compound & symmetry & system & functional & remark & result \\
\hline
titanium (Ti) & P6$_{3}$/mmc, no. 194 & free-standing 0.42 nm diameter [10-10] nanowire, 4 atoms per repeat & RPBE on rescaled r²SCAN geometries & not checked against measurements & energy per atom relative to the bulk crystal at 0 K 2.107 eV atom⁻¹; energy relative to bulk, normalised to the nominal surface area (T = 0 K) 1.99 J/m² \\
palladium silicide (Pd$_{2}$Si) & P$\bar{6}$2m, no. 189 & free-standing 0.96 nm diameter [2-1-10] nanowire, 33 atoms per repeat, as Pd22Si11 & PBEsol on rescaled r²SCAN geometries & not checked against measurements; partly reconstructed from the ideal cut & energy per atom relative to the bulk crystal at 0 K 0.687 eV atom⁻¹; energy relative to bulk, normalised to the nominal surface area (T = 0 K) 1.89 J/m² \\
tungsten disilicide (WSi$_{2}$) & I4/mmm, no. 139 & free-standing 2.04 nm diameter [100] nanowire, 78 atoms per repeat, as W26Si52 & RPBE on rescaled r²SCAN geometries & not checked against measurements & energy per atom relative to the bulk crystal at 0 K 0.409 eV atom⁻¹; energy relative to bulk, normalised to the nominal surface area (T = 0 K) 2.44 J/m² \\
ditantalum nitride (Ta$_{2}$N) & P$\bar{3}$m1, no. 164 & free-standing 0.79 nm diameter [0001] nanowire, 18 atoms per repeat, as Ta12N6 & RPBE on rescaled r²SCAN geometries & not checked against measurements & energy per atom relative to the bulk crystal at 0 K 1.149 eV atom⁻¹; energy relative to bulk, normalised to the nominal surface area (T = 0 K) 2.68 J/m² \\
Re & P63/mmc & free-standing 0.45 nm thick (0001) film, 2 atomic layers & RPBE on rescaled r²SCAN geometries & not checked against measurements & energy per atom relative to the bulk crystal at 0 K 0.997 eV atom⁻¹; energy relative to bulk, normalised to the nominal surface area (T = 0 K) 2.38 J/m² \\
niobium disilicide (NbSi$_{2}$) & P6$_{2}$22, no. 180 & free-standing 0.43 nm thick (10-11) film, 11 atomic layers, both faces Si-terminated and cut 0.67 Å above the next Si layer & RPBE on rescaled r²SCAN geometries & not checked against measurements; the relaxation wasn't fully converged & energy per atom relative to the bulk crystal at 0 K (excess atoms referenced to diamond-structure Si) 0.748 eV atom⁻¹; excess energy normalized by nominal surface area (T = 0 K, extra atoms referred to diamond-phase Si) 1.73 J/m² \\
purple plague (AuAl$_{2}$) & Fm$\bar{3}$m, no. 225 & free-standing 1.73 nm thick (111) film, 15 atomic layers, both faces Al-terminated and cut 0.87 Å above the next Au layer & RPBE on rescaled r²SCAN geometries & not checked against measurements & energy per atom relative to the bulk crystal at 0 K 0.126 eV atom⁻¹; energy relative to bulk, normalised to the nominal surface area (T = 0 K) 0.94 J/m² \\
hafnium disilicide (HfSi$_{2}$) & Cmcm, no. 63 & free-standing 3.89 nm thick (010) film, 26 atomic layers, both faces Si-terminated and cut 2.10 Å above the next Hf layer & r2SCAN & not checked against measurements & energy per atom relative to the bulk crystal at 0 K (excess atoms referenced to diamond-structure Si) 0.102 eV atom⁻¹; excess energy normalized by nominal surface area (T = 0 K, extra atoms referred to diamond-phase Si) 1.96 J/m² \\
W2N & I41/amd & free-standing 1.18 nm thick (001) film, 18 atomic layers, both faces W-terminated and cut 0.14 Å above the next N layer & PBEsol on rescaled r²SCAN geometries & not checked against measurements & energy per atom relative to the bulk crystal at 0 K 0.295 eV atom⁻¹; energy relative to bulk, normalised to the nominal surface area (T = 0 K) 2.32 J/m² \\
TaC & Fm-3m & free-standing 0.44 nm diameter [100] nanowire, 6 atoms per repeat, as Ta3C3 & r2SCAN & not checked against measurements & energy per atom relative to the bulk crystal at 0 K 2.047 eV atom⁻¹; energy relative to bulk, normalised to the nominal surface area (T = 0 K) 3.21 J/m² \\
titanium disilicide (TiSi$_{2}$) & Cmcm, no. 63 & free-standing 1.14 nm thick (110) film, 20 atomic layers, both faces Si-terminated and cut 0.40 Å above the next Si layer & r2SCAN & not checked against measurements & energy per atom relative to the bulk crystal at 0 K (excess atoms referenced to diamond-structure Si) 0.291 eV atom⁻¹; excess energy normalized by nominal surface area (T = 0 K, extra atoms referred to diamond-phase Si) 1.87 J/m² \\
OsAl & Pm-3m & free-standing 0.42 nm thick (110) film, 2 atomic layers & PBEsol on rescaled r²SCAN geometries & not checked against measurements & energy per atom relative to the bulk crystal at 0 K 1.055 eV atom⁻¹; energy relative to bulk, normalised to the nominal surface area (T = 0 K) 2.66 J/m² \\
palladium monosilicide (PdSi) & Pnma, no. 62 & free-standing 0.97 nm diameter [100] nanowire, 28 atoms per repeat, as Pd14Si14 & RPBE on rescaled r²SCAN geometries & not checked against measurements; partly reconstructed from the ideal cut & energy per atom relative to the bulk crystal at 0 K 0.391 eV atom⁻¹; energy relative to bulk, normalised to the nominal surface area (T = 0 K) 1.00 J/m² \\
Cu$_{2}$Al$_{3}$ & P$\bar{3}$m1, no. 164 & free-standing 0.78 nm thick (10-10) film, 7 atomic layers, both faces Al-terminated & PBEsol on rescaled r²SCAN geometries & not checked against measurements & energy per atom relative to the bulk crystal at 0 K (excess atoms referenced to Al metal) 0.332 eV atom⁻¹; surface energy per nominal area at 0 K (excess atoms referenced to Al metal) 1.43 J/m² \\
RuSi & Pm-3m & free-standing 1.44 nm thick (110) film, 7 atomic layers & r2SCAN & not checked against measurements & energy per atom relative to the bulk crystal at 0 K 0.180 eV atom⁻¹; energy relative to bulk, normalised to the nominal surface area (T = 0 K) 1.68 J/m² \\
Al$_{3}$Hf & I4/mmm, no. 139 & free-standing 0.56 nm diameter [110] nanowire, D022 structure, 8 atoms per repeat, as Al6Hf2 & r2SCAN & not checked against measurements; partly reconstructed from the ideal cut; magnetic here, unlike the bulk, perhaps spuriously & energy per atom relative to the bulk crystal at 0 K 1.388 eV atom⁻¹; energy relative to bulk, normalised to the nominal surface area (T = 0 K) 1.83 J/m² \\
titanium nitride (TiN) & Fm$\bar{3}$m, no. 225 & free-standing 1.26 nm diameter [111] nanowire, 96 atoms per repeat, as Ti48N48 & PBEsol on rescaled r²SCAN geometries & not checked against measurements & energy per atom relative to the bulk crystal at 0 K 0.577 eV atom⁻¹; energy relative to bulk, normalised to the nominal surface area (T = 0 K) 3.10 J/m² \\
Al$_{2}$Sc & Fd$\bar{3}$m, no. 227 & free-standing 0.8 nm diameter [110] nanowire, 15 atoms per repeat, as Al10Sc5 & PBEsol on rescaled r²SCAN geometries & not checked against measurements & energy per atom relative to the bulk crystal at 0 K 0.947 eV atom⁻¹; energy relative to bulk, normalised to the nominal surface area (T = 0 K) 1.70 J/m² \\
Pt$_{2}$Al$_{3}$ & P$\bar{3}$m1, no. 164 & free-standing 3.11 nm thick (0001) film, 30 atomic layers, both faces Al-terminated and cut 0.97 Å above the next Pt layer & r2SCAN & not checked against measurements & energy per atom relative to the bulk crystal at 0 K 0.103 eV atom⁻¹; energy relative to bulk, normalised to the nominal surface area (T = 0 K) 1.62 J/m² \\
ZrSi2 & Cmcm & free-standing 4.71 nm thick (010) film, 31 atomic layers, both faces Si-terminated and cut 2.14 Å above the next Zr layer & r2SCAN & not checked against measurements & energy per atom relative to the bulk crystal at 0 K (excess atoms referenced to diamond-structure Si) 0.094 eV atom⁻¹; excess energy normalized by nominal surface area (T = 0 K, extra atoms referred to diamond-phase Si) 2.11 J/m² \\
TaN & Fm-3m & free-standing 0.22 nm thick (100) film, 1 atomic layer & PBEsol on rescaled r²SCAN geometries & not checked against measurements & energy per atom relative to the bulk crystal at 0 K 1.166 eV atom⁻¹; energy relative to bulk, normalised to the nominal surface area (T = 0 K) 1.95 J/m² \\
titanium trialuminide (Al$_{3}$Ti) & I4/mmm, no. 139 & free-standing 1.33 nm diameter [110] nanowire, D022 structure, 48 atoms per repeat, as Al36Ti12 & r2SCAN & not checked against measurements; magnetic here, unlike the bulk, perhaps spuriously & energy per atom relative to the bulk crystal at 0 K 0.535 eV atom⁻¹; energy relative to bulk, normalised to the nominal surface area (T = 0 K) 1.82 J/m² \\